Relaxed structures from a DFT study of Sb on Si's site next to interstitial C in Si (Fd-3m)

They can include metastable forms and reference structures, such as a clean host or a free molecule. Learned potentials proposed many of the starting structures, and made any amorphous part.

A periodic cell (CSbSi255, charge +1), relaxed in HSE06:
257
Lattice="-10.8781 10.8781 10.8781 10.8781 -10.8781 10.8781 10.8781 10.8781 -10.8781" pbc="T T T"
Si 10.899 8.195 -8.166
Si 9.501 12.226 -6.797
Si 6.795 14.952 -6.795
Si 9.599 6.921 -6.686
Si 6.912 9.621 -6.559
Si 10.891 5.435 -5.407
Si 8.154 13.598 -5.432
Si 5.418 5.384 -5.277
Si 8.216 8.179 -5.275
Si 5.422 10.938 -5.325
Si 9.512 4.085 -4.058
Si 14.953 4.105 -4.107
Si 12.249 6.808 -4.057
Si 4.084 14.947 -4.085
Si 4.043 4.023 -3.984
Si 6.807 6.79 -3.999
Si 4.073 9.524 -4.016
Si 9.575 9.554 -3.983
Si 6.812 12.283 -4.014
Si 5.44 2.686 -2.667
Si 10.88 2.717 -2.715
Si 2.697 5.434 -2.672
Si 8.17 5.427 -2.668
Si 13.605 5.436 -2.711
Si 5.435 8.162 -2.67
Si 10.912 8.157 -2.666
Si 2.706 10.891 -2.683
Si 8.164 10.9 -2.672
Si 5.434 13.627 -2.681
Si 9.522 1.358 -1.353
Si 12.239 4.075 -1.353
Si 17.672 4.074 -1.365
Si 4.077 17.675 -1.363
Si 4.071 1.335 -1.329
Si 1.34 4.069 -1.332
Si 6.799 4.065 -1.327
Si 4.071 6.793 -1.328
Si 9.532 6.799 -1.327
Si 1.349 9.519 -1.337
Si 6.804 9.526 -1.328
Si 4.078 12.248 -1.337
Si 5.442 -0.015 0.014
Si 2.712 2.711 0.014
Si 8.167 2.706 0.016
Si 13.607 2.708 -0.008
Si 19.028 2.707 -0.001
Si -0.017 5.435 0.016
Si 5.438 5.433 0.02
Si 10.891 5.43 0.016
Si 16.317 5.432 -0.001
Si 2.71 8.16 0.019
Si 8.164 8.159 0.02
Si 5.437 10.887 0.019
Si 2.714 13.611 0.009
Si 17.653 1.349 1.35
Si 6.803 1.348 1.368
Si 12.313 1.284 1.357
Si 1.347 1.351 1.363
Si 9.551 4.046 1.369
Si 4.074 4.071 1.37
Si 14.96 4.069 1.357
Si 1.349 6.795 1.368
Si 6.808 6.789 1.371
Si 12.249 6.794 1.368
Si 4.073 9.524 1.369
Si 9.526 9.523 1.37
Si 6.802 12.248 1.368
Si 1.341 12.256 1.359
Si 4.078 14.968 1.363
Si 1.358 17.682 1.359
Si 5.44 -2.718 2.717
Si 10.885 -2.721 2.722
Si 13.723 -0.126 2.685
Si 2.723 0.003 2.715
Si 8.168 -0.01 2.72
Si 19.007 -0.015 2.719
Si -0.015 2.708 2.72
Si 5.443 2.714 2.72
Si 10.931 2.666 2.708
Si 16.318 2.712 2.722
Si 2.711 5.433 2.721
Si 8.179 5.418 2.717
Si 13.607 5.429 2.72
Si -0.011 8.159 2.72
Si 5.44 8.157 2.72
Si 10.884 8.154 2.72
Si 2.706 10.891 2.719
Si 8.164 10.886 2.721
Si -0.025 13.622 2.725
Si 5.438 13.608 2.72
Si 2.719 16.329 2.719
Si 16.32 -2.723 3.35
Si 4.078 -4.066 4.076
Si 9.522 -4.076 4.083
Si 6.804 -1.368 4.075
Si 12.27 -1.379 4.073
Si 1.372 -1.341 4.091
Si 9.539 1.343 4.071
Si 14.977 1.326 4.073
Si 4.082 1.355 4.073
Si 1.347 4.07 4.072
Si 6.807 4.071 4.072
Si 12.254 4.057 4.071
Si -1.377 6.796 4.069
Si 4.075 6.797 4.071
Si 9.526 6.79 4.072
Si 1.349 9.524 4.071
Si 6.8 9.522 4.071
Si -1.378 12.244 4.073
Si 4.073 12.248 4.071
Si 1.353 14.975 4.073
Si 14.85 -4.19 4.319
Si 5.441 -5.421 5.425
Si 10.877 -5.435 5.446
Si 2.721 -2.716 5.446
Si 8.161 -2.721 5.441
Si -0.002 0.006 5.449
Si 5.439 -0.013 5.425
Si 10.901 -0.013 5.431
Si 2.713 2.711 5.423
Si 8.171 2.706 5.421
Si 13.611 2.695 5.431
Si -5.438 5.436 5.441
Si -0.018 5.434 5.419
Si 5.441 5.434 5.422
Si 10.892 5.426 5.421
Si -2.738 8.156 5.425
Si 2.712 8.162 5.423
Si 8.163 8.156 5.422
Si -5.443 10.877 5.446
Si -0.012 10.886 5.428
Si 5.435 10.885 5.423
Si 2.711 13.609 5.428
Si -2.716 13.585 5.471
Si 13.535 -2.702 5.555
Si 9.516 -6.798 6.8
Si 6.799 -4.077 6.801
Si 4.082 -1.357 6.803
Si 9.528 -1.365 6.794
Si 6.805 1.341 6.77
Si 1.361 1.366 6.802
Si 12.244 1.353 6.799
Si -1.362 4.081 6.8
Si 4.075 4.071 6.768
Si 9.527 4.07 6.776
Si -4.082 6.798 6.801
Si 1.337 6.799 6.761
Si 6.796 6.802 6.775
Si 12.257 6.792 6.77
Si -6.803 9.516 6.803
Si -1.386 9.522 6.771
Si 4.073 9.524 6.777
Si 9.527 9.522 6.768
Si -4.089 12.227 6.821
Si 1.35 12.247 6.78
Si 6.798 12.26 6.761
Si 12.191 -4.092 6.865
Si 8.159 -0.006 8.144
Si 5.433 2.693 8.11
Si 10.879 2.718 8.149
Si 2.692 5.428 8.099
Si 8.163 5.435 8.116
Si 13.604 5.438 8.144
Si -0.034 8.156 8.109
Si 5.435 8.162 8.129
Si 10.905 8.164 8.11
Si 2.71 10.887 8.127
Si 8.169 10.905 8.099
Si 5.441 13.63 8.11
Si 10.874 -8.158 8.162
Si 8.156 -5.44 8.162
Si 5.439 -2.72 8.16
Si 10.848 -2.715 8.198
Si 2.72 0.004 8.162
Si -0.002 2.723 8.162
Si -2.719 5.441 8.161
Si -5.44 8.158 8.16
Si -8.163 10.877 8.162
Si -2.717 10.871 8.167
Si 6.801 4.048 9.441
Si 4.03 6.791 9.441
Si 9.55 6.796 9.441
Si 1.308 9.527 9.443
Si 6.806 9.567 9.441
Si 4.07 12.288 9.444
Si 4.084 -4.08 9.523
Si 9.497 -4.084 9.541
Si 1.385 -1.352 9.549
Si 6.8 -1.358 9.515
Si -1.35 1.378 9.546
Si 4.082 1.369 9.513
Si 9.521 1.351 9.503
Si -4.076 4.1 9.54
Si 1.362 4.089 9.508
Si 12.246 4.077 9.503
Si -1.355 6.803 9.513
Si -4.079 9.513 9.523
Si 12.228 9.515 9.513
Si 9.509 12.235 9.508
Si 5.385 5.371 10.745
Si 8.228 8.213 10.743
Si 8.131 2.704 10.839
Si 10.893 5.466 10.839
Si 2.645 8.157 10.772
Si 5.439 10.951 10.773
Si 2.735 -2.723 10.893
Si 8.143 -2.719 10.888
Si 0.009 0.007 10.892
Si 5.436 0.004 10.871
Si 10.865 0.005 10.888
Si -2.716 2.735 10.895
Si 2.721 2.733 10.875
Si 0.011 5.447 10.877
Si -5.441 5.454 10.888
Si -8.163 8.161 10.871
Si -2.713 8.158 10.877
Si 0.011 10.868 10.87
Si 10.865 10.876 10.875
Si 6.537 7.062 11.821
Si 4.149 9.447 11.984
Si 9.539 4.059 12.141
Si 9.502 -6.809 12.242
Si 6.789 -4.084 12.239
Si 4.087 -1.357 12.241
Si 9.507 -1.359 12.241
Si 1.368 1.372 12.241
Si 6.793 1.361 12.237
Si -1.35 4.094 12.242
Si 4.082 4.1 12.235
Si -4.075 6.808 12.239
Si 1.369 6.822 12.228
Si -6.803 9.51 12.241
Si -1.35 9.515 12.235
Si 9.498 9.516 12.235
C 5.379 8.22 12.501
Si 8.146 -5.445 13.595
Si 5.437 -2.722 13.596
Si 2.716 -0.003 13.594
Si 8.146 0 13.597
Si 0.011 2.734 13.599
Si 5.402 2.699 13.59
Si -2.714 5.451 13.595
Si 2.733 5.469 13.597
Sb 7.987 5.611 13.555
Si -4.077 4.096 14.947
Si 4.087 -4.085 14.953
Si 1.364 -1.363 14.951
Si 6.785 -1.359 14.954
Si 4.06 1.347 14.969
Si -1.351 1.372 14.95
Si 1.371 4.097 14.959
Si 6.676 4 15.069
Si 2.733 -2.72 16.303
Si 0.008 0.006 16.302
Si -2.715 2.737 16.297
Si 2.713 2.722 16.327
Si 1.353 1.359 17.68

A periodic cell (CSbSi255, net moment 1 μB), relaxed in HSE06:
257
Lattice="-10.8781 10.8781 10.8781 10.8781 -10.8781 10.8781 10.8781 10.8781 -10.8781" pbc="T T T"
Si 10.893 8.192 -8.166
Si 9.495 12.218 -6.796
Si 9.579 6.932 -6.688
Si 6.895 9.609 -6.559
Si 10.879 5.441 -5.418
Si 8.152 13.593 -5.429
Si 5.441 16.311 -5.437
Si 5.39 5.378 -5.272
Si 8.218 8.207 -5.273
Si 5.43 10.935 -5.337
Si 9.508 4.089 -4.062
Si 12.243 6.807 -4.061
Si 4.085 14.944 -4.084
Si 4.045 4.013 -3.967
Si 6.803 6.794 -4.02
Si 4.073 9.524 -4.03
Si 9.584 9.552 -3.967
Si 6.804 12.279 -4.014
Si 5.439 2.677 -2.657
Si 10.877 2.72 -2.72
Si 2.695 5.432 -2.671
Si 8.163 5.434 -2.678
Si 13.602 5.437 -2.715
Si 5.436 8.161 -2.68
Si 10.92 8.158 -2.657
Si 2.712 10.886 -2.689
Si 8.165 10.902 -2.671
Si 5.438 13.627 -2.677
Si 9.522 1.358 -1.356
Si 12.239 4.075 -1.356
Si 17.673 4.071 -1.364
Si 4.076 17.675 -1.363
Si 4.071 1.327 -1.322
Si 1.339 4.071 -1.331
Si 6.8 4.067 -1.33
Si 4.072 6.795 -1.333
Si 9.53 6.797 -1.33
Si 1.349 9.521 -1.339
Si 6.802 9.525 -1.333
Si 4.076 12.248 -1.339
Si 5.441 -0.021 0.02
Si 2.709 2.709 0.015
Si 8.168 2.708 0.014
Si 13.605 2.707 -0.01
Si 19.025 2.702 0.003
Si -0.02 5.433 0.019
Si 5.437 5.433 0.017
Si 10.889 5.429 0.014
Si 16.316 5.431 -0.003
Si 2.711 8.16 0.016
Si 8.164 8.16 0.017
Si 5.437 10.886 0.016
Si 2.712 13.609 0.008
Si 2.713 19.036 -0.006
Si 1.344 1.349 1.364
Si 6.804 1.348 1.367
Si 12.315 1.282 1.358
Si 17.652 1.338 1.35
Si 9.552 4.045 1.369
Si 4.074 4.071 1.368
Si 14.96 4.066 1.355
Si 1.348 6.796 1.367
Si 6.809 6.788 1.369
Si 12.249 6.793 1.367
Si 4.075 9.522 1.368
Si 9.526 9.523 1.368
Si 6.802 12.249 1.367
Si 1.342 12.255 1.362
Si 4.076 14.969 1.363
Si 1.352 17.68 1.357
Si 5.44 -2.72 2.72
Si 10.891 -2.72 2.72
Si 13.726 -0.129 2.677
Si 2.72 0.001 2.717
Si 8.17 -0.011 2.719
Si 18.997 -0.027 2.73
Si -0.019 2.703 2.725
Si 5.443 2.713 2.719
Si 10.932 2.665 2.707
Si 16.317 2.706 2.72
Si 2.71 5.433 2.721
Si 8.179 5.418 2.716
Si 13.608 5.427 2.719
Si -0.012 8.16 2.719
Si 5.441 8.156 2.718
Si 10.884 8.154 2.719
Si 2.708 10.889 2.716
Si 8.164 10.887 2.721
Si -0.026 13.623 2.717
Si 5.437 13.609 2.719
Si 2.715 16.329 2.719
Si 16.533 -2.935 3.364
Si 4.076 -4.068 4.077
Si 9.528 -4.074 4.082
Si 6.805 -1.369 4.075
Si 12.276 -1.377 4.071
Si 1.366 -1.342 4.09
Si 9.541 1.342 4.072
Si 14.974 1.321 4.071
Si 4.081 1.354 4.073
Si 1.346 4.069 4.072
Si 6.807 4.071 4.072
Si 12.255 4.056 4.072
Si 17.671 4.069 4.082
Si -1.379 6.796 4.067
Si 4.074 6.797 4.071
Si 9.526 6.79 4.072
Si 1.348 9.526 4.07
Si 6.8 9.523 4.071
Si -1.378 12.25 4.072
Si 4.071 12.249 4.07
Si 1.347 14.975 4.071
Si 14.867 -4.176 4.319
Si 5.44 -5.422 5.426
Si 10.883 -5.433 5.449
Si 2.717 -2.715 5.445
Si 8.164 -2.722 5.441
Si 5.439 -0.015 5.424
Si 10.905 -0.015 5.43
Si 2.714 2.711 5.425
Si 8.172 2.704 5.42
Si 13.612 2.692 5.429
Si -0.02 5.433 5.418
Si 5.441 5.435 5.422
Si 10.893 5.425 5.42
Si -2.738 8.157 5.426
Si 2.711 8.163 5.422
Si 8.162 8.156 5.422
Si -5.444 10.88 5.445
Si -0.014 10.889 5.426
Si 5.434 10.886 5.422
Si 2.708 13.611 5.426
Si 13.54 -2.711 5.541
Si -0.004 0.003 5.455
Si -2.723 13.596 5.46
Si 9.518 -6.796 6.799
Si 6.8 -4.078 6.8
Si 4.08 -1.357 6.802
Si 9.531 -1.366 6.794
Si 6.805 1.338 6.768
Si 1.361 1.365 6.803
Si 12.245 1.352 6.8
Si -1.363 4.079 6.799
Si 4.076 4.07 6.769
Si 9.528 4.069 6.775
Si -4.082 6.797 6.8
Si 1.334 6.799 6.758
Si 6.796 6.801 6.776
Si 12.259 6.792 6.768
Si -6.802 9.517 6.802
Si -1.385 9.522 6.771
Si 4.073 9.524 6.777
Si 9.527 9.521 6.769
Si -4.088 12.232 6.817
Si 1.349 12.248 6.78
Si 6.798 12.263 6.758
Si 4.075 14.982 6.772
Si 12.196 -4.085 6.865
Si 8.162 -0.007 8.144
Si 5.437 2.691 8.109
Si 2.689 5.429 8.097
Si 8.164 5.433 8.116
Si 13.604 5.435 8.144
Si -0.032 8.157 8.111
Si 5.435 8.162 8.13
Si 10.906 8.16 8.109
Si 2.709 10.888 8.128
Si 8.168 10.908 8.096
Si 5.439 13.628 8.111
Si 10.873 -8.158 8.163
Si 8.156 -5.441 8.163
Si 5.439 -2.719 8.16
Si 10.848 -2.719 8.201
Si 2.722 0.005 8.164
Si -0.001 2.724 8.163
Si 10.88 2.717 8.15
Si -2.718 5.441 8.163
Si -5.44 8.158 8.16
Si -8.164 10.875 8.164
Si -2.718 10.874 8.163
Si 6.805 4.043 9.44
Si 4.025 6.791 9.438
Si 9.554 6.792 9.44
Si 1.313 9.525 9.447
Si 6.807 9.573 9.438
Si 4.072 12.284 9.447
Si 4.083 -4.08 9.521
Si 9.495 -4.084 9.544
Si 6.8 -1.357 9.515
Si -1.352 1.38 9.547
Si 4.083 1.371 9.514
Si 9.518 1.354 9.505
Si -4.076 4.102 9.544
Si 1.362 4.09 9.509
Si 12.243 4.08 9.505
Si -1.352 6.802 9.514
Si -4.079 9.514 9.521
Si 12.226 9.513 9.514
Si 9.508 12.235 9.509
Si 1.391 -1.352 9.556
Si 5.384 5.369 10.728
Si 8.228 8.213 10.728
Si 8.141 2.712 10.846
Si 10.885 5.456 10.846
Si 2.658 8.166 10.778
Si 5.432 10.938 10.778
Si 2.74 -2.722 10.898
Si 8.141 -2.719 10.89
Si 0.01 0.01 10.893
Si 5.439 0.006 10.872
Si 10.866 0.007 10.886
Si -2.714 2.739 10.897
Si 2.725 2.738 10.877
Si -5.441 5.456 10.89
Si 0.017 5.45 10.881
Si -2.712 8.159 10.875
Si 0.012 10.87 10.868
Si 10.859 10.872 10.877
Si 6.517 7.079 11.784
Si 4.161 9.436 12.016
Si 9.501 -6.813 12.244
Si 6.787 -4.085 12.24
Si 4.091 -1.355 12.244
Si 9.507 -1.357 12.241
Si 1.37 1.375 12.242
Si 6.795 1.367 12.235
Si -1.346 4.096 12.244
Si 4.085 4.108 12.235
Si 9.521 4.076 12.167
Si -4.074 6.81 12.24
Si 1.381 6.823 12.229
Si -6.804 9.505 12.244
Si -1.347 9.515 12.233
Si 9.489 9.512 12.235
C 5.38 8.215 12.52
Si 8.143 -5.448 13.595
Si 5.439 -2.721 13.598
Si 2.718 -0.001 13.595
Si 8.146 0.004 13.597
Si 0.016 2.738 13.603
Si 5.405 2.704 13.59
Si -2.711 5.454 13.595
Si 2.746 5.479 13.609
Sb 7.925 5.672 13.558
Si -4.077 4.098 14.946
Si 4.088 -4.086 14.953
Si 1.365 -1.362 14.951
Si 6.786 -1.357 14.955
Si -1.35 1.373 14.95
Si 4.061 1.353 14.968
Si 1.379 4.102 14.96
Si 6.665 4.018 15.069
Si 2.734 -2.72 16.302
Si 0.008 0.004 16.303
Si -2.714 2.739 16.296
Si 2.715 2.723 16.333
Si 1.354 1.358 17.681

A periodic cell (CSbSi255, charge -1), relaxed in HSE06:
257
Lattice="-10.8781 10.8781 10.8781 10.8781 -10.8781 10.8781 10.8781 10.8781 -10.8781" pbc="T T T"
Si 10.891 8.187 -8.169
Si 9.492 12.211 -6.796
Si 9.574 6.953 -6.677
Si 6.867 9.604 -6.558
Si 10.874 5.443 -5.431
Si 8.151 13.59 -5.429
Si 5.443 16.309 -5.438
Si 5.364 5.38 -5.265
Si 8.217 8.234 -5.266
Si 5.427 10.942 -5.338
Si 9.506 4.091 -4.068
Si 12.237 6.804 -4.066
Si 4.087 14.945 -4.083
Si 4.037 4.012 -3.955
Si 6.8 6.798 -4.034
Si 4.07 9.527 -4.032
Si 9.585 9.56 -3.955
Si 6.801 12.28 -4.011
Si 5.439 2.675 -2.656
Si 2.689 5.432 -2.665
Si 8.158 5.44 -2.686
Si 13.599 5.438 -2.718
Si 5.437 8.161 -2.686
Si 10.923 8.159 -2.656
Si 2.712 10.886 -2.688
Si 8.165 10.909 -2.665
Si 5.439 13.629 -2.674
Si 9.525 1.358 -1.357
Si 12.24 4.072 -1.357
Si 17.673 4.069 -1.364
Si 4.074 17.676 -1.364
Si 4.071 1.325 -1.321
Si 1.335 4.071 -1.327
Si 6.801 4.068 -1.333
Si 4.072 6.797 -1.335
Si 9.529 6.796 -1.333
Si 1.347 9.523 -1.337
Si 6.8 9.525 -1.335
Si 4.074 12.25 -1.337
Si 2.707 2.706 0.016
Si 8.169 2.708 0.012
Si 13.607 2.703 -0.011
Si 19.023 2.699 0.006
Si -0.023 5.432 0.023
Si 5.437 5.433 0.015
Si 10.889 5.429 0.012
Si 16.315 5.43 -0.004
Si 2.711 8.16 0.016
Si 8.164 8.161 0.015
Si 5.437 10.886 0.016
Si 2.707 13.61 0.008
Si 2.708 19.03 -0.003
Si 1.341 1.346 1.363
Si 6.804 1.347 1.366
Si 12.323 1.274 1.361
Si 17.654 1.332 1.355
Si 9.556 4.041 1.37
Si 4.073 4.07 1.367
Si 14.961 4.064 1.355
Si 1.348 6.797 1.367
Si 6.813 6.784 1.368
Si 12.25 6.793 1.366
Si 4.079 9.518 1.369
Si 9.527 9.524 1.367
Si 6.801 12.25 1.367
Si 1.343 12.255 1.369
Si 4.071 14.969 1.363
Si 1.342 17.671 1.351
Si 5.439 -2.722 2.722
Si 10.895 -2.719 2.721
Si 13.736 -0.138 2.68
Si 2.718 0 2.718
Si 8.171 -0.011 2.718
Si 18.986 -0.038 2.741
Si -0.021 2.699 2.728
Si 5.444 2.713 2.719
Si 10.937 2.66 2.707
Si 16.316 2.703 2.721
Si 2.71 5.433 2.721
Si 8.183 5.414 2.715
Si 13.609 5.426 2.718
Si -0.013 8.162 2.718
Si 5.446 8.152 2.717
Si 10.884 8.154 2.719
Si 2.711 10.886 2.711
Si 8.165 10.888 2.721
Si -0.036 13.633 2.689
Si 5.435 13.611 2.718
Si 2.707 16.329 2.719
Si 16.678 -3.08 3.384
Si 4.072 -4.071 4.077
Si 9.531 -4.074 4.082
Si 6.806 -1.371 4.073
Si 12.273 -1.372 4.075
Si 1.362 -1.344 4.087
Si 9.54 1.343 4.073
Si 14.969 1.324 4.074
Si 4.081 1.354 4.072
Si 1.346 4.067 4.072
Si 6.808 4.071 4.073
Si 12.255 4.057 4.073
Si 17.672 4.067 4.082
Si -1.38 6.797 4.065
Si 4.075 6.796 4.071
Si 9.526 6.79 4.073
Si 1.349 9.528 4.069
Si 6.801 9.522 4.071
Si 4.069 12.248 4.069
Si -1.369 12.26 4.063
Si 1.338 14.967 4.063
Si 14.872 -4.147 4.32
Si 5.438 -5.423 5.428
Si 10.886 -5.432 5.449
Si 2.714 -2.716 5.443
Si 8.166 -2.724 5.44
Si 5.44 -0.017 5.422
Si 10.903 -0.012 5.432
Si 2.717 2.712 5.426
Si 8.172 2.705 5.421
Si 13.61 2.695 5.432
Si -0.023 5.433 5.415
Si 5.442 5.436 5.423
Si 10.893 5.425 5.421
Si -2.735 8.159 5.428
Si 2.711 8.164 5.42
Si 8.162 8.156 5.423
Si -5.443 10.883 5.443
Si -0.015 10.893 5.422
Si 5.433 10.887 5.42
Si -2.723 13.602 5.448
Si 2.704 13.613 5.422
Si 13.533 -2.708 5.541
Si -0.004 0.003 5.458
Si 9.519 -6.795 6.798
Si 6.8 -4.078 6.8
Si 4.079 -1.358 6.801
Si 9.531 -1.368 6.795
Si 6.807 1.333 6.766
Si 1.362 1.366 6.803
Si 12.243 1.355 6.805
Si -1.364 4.078 6.798
Si 4.079 4.07 6.772
Si 9.529 4.068 6.777
Si -4.081 6.797 6.8
Si 1.331 6.799 6.753
Si 6.798 6.799 6.78
Si 12.265 6.791 6.766
Si -6.801 9.519 6.801
Si -1.38 9.524 6.773
Si 4.074 9.523 6.777
Si 9.528 9.518 6.772
Si -4.085 12.238 6.812
Si 1.35 12.247 6.779
Si 6.798 12.266 6.753
Si 4.073 14.977 6.773
Si 12.196 -4.082 6.867
Si 8.166 -0.007 8.145
Si 5.444 2.687 8.108
Si 2.684 5.431 8.091
Si 8.166 5.431 8.12
Si 13.604 5.431 8.145
Si -0.025 8.159 8.115
Si 5.436 8.162 8.132
Si 10.91 8.153 8.109
Si 2.711 10.887 8.129
Si 8.166 10.913 8.091
Si 5.438 13.623 8.115
Si 10.872 -8.159 8.164
Si 8.155 -5.442 8.164
Si 5.44 -2.718 8.159
Si 10.847 -2.72 8.204
Si 2.724 0.007 8.166
Si 0 2.725 8.164
Si 10.879 2.718 8.157
Si -2.717 5.442 8.164
Si -5.441 8.158 8.159
Si -8.165 10.873 8.166
Si -2.718 10.876 8.161
Si -0.002 13.6 8.154
Si 6.818 4.028 9.439
Si 4.018 6.788 9.432
Si 9.569 6.779 9.44
Si 6.81 9.579 9.432
Si 4.082 -4.08 9.519
Si 9.492 -4.083 9.547
Si 6.8 -1.355 9.514
Si 4.087 1.373 9.516
Si 9.509 1.36 9.512
Si -4.076 4.105 9.546
Si 1.364 4.091 9.51
Si 12.237 4.088 9.512
Si -1.35 6.803 9.515
Si -4.078 9.515 9.519
Si 1.326 9.52 9.456
Si 12.225 9.51 9.516
Si 9.507 12.233 9.51
Si 4.077 12.271 9.456
Si 1.394 -1.352 9.557
Si -1.352 1.384 9.551
Si 5.385 5.36 10.697
Si 8.238 8.213 10.698
Si 2.677 8.166 10.794
Si 5.432 10.921 10.794
Si 2.744 -2.72 10.9
Si 8.14 -2.716 10.892
Si 0.013 0.012 10.894
Si 5.445 0.011 10.875
Si 10.866 0.012 10.886
Si -2.713 2.743 10.901
Si 2.732 2.744 10.88
Si 8.169 2.733 10.867
Si 10.865 5.428 10.867
Si -5.443 5.457 10.892
Si 0.02 5.453 10.884
Si -2.711 8.161 10.874
Si -5.439 10.854 10.9
Si 0.016 10.869 10.867
Si 10.853 10.866 10.88
Si 6.519 7.078 11.714
Si 4.196 9.401 12.058
Si 9.499 -6.815 12.247
Si 6.786 -4.084 12.239
Si 4.096 -1.351 12.245
Si 9.506 -1.352 12.241
Si 1.374 1.379 12.241
Si 6.804 1.377 12.229
Si -1.344 4.098 12.247
Si 4.092 4.119 12.235
Si 9.464 4.133 12.237
Si -4.075 6.811 12.239
Si 1.388 6.821 12.233
Si -6.807 9.502 12.245
Si -1.345 9.514 12.233
Si 9.479 9.505 12.235
C 5.414 8.182 12.553
Si 8.141 -5.449 13.595
Si 5.442 -2.719 13.6
Si 2.719 0.001 13.596
Si 8.147 0.012 13.597
Si 0.02 2.74 13.606
Si 5.41 2.706 13.588
Si -2.71 5.456 13.595
Si 2.758 5.49 13.619
Sb 7.758 5.839 13.664
Si 1.366 -1.362 14.95
Si -1.348 1.374 14.95
Si -4.078 4.1 14.943
Si 4.091 -4.086 14.952
Si 6.79 -1.353 14.955
Si 4.063 1.358 14.966
Si 1.387 4.106 14.96
Si 6.645 4.024 15.08
Si 2.737 -2.72 16.3
Si 0.007 0.002 16.304
Si -2.714 2.743 16.293
Si 2.716 2.723 16.336
Si 1.354 1.357 17.681
